Computed values

## AgCuHf (space group P4/nmm)
r2SCAN results
permittivity at 633 nm (ε1): 4.8
permittivity at 633 nm (ε2): 23